Cd3Hg2STe4 [R3m] by PET-OMAD-S (machine-learned potential) (remark: without LO-TO splitting) → maximum zone-center phonon frequency (no LO-TO splitting) 244 cm-1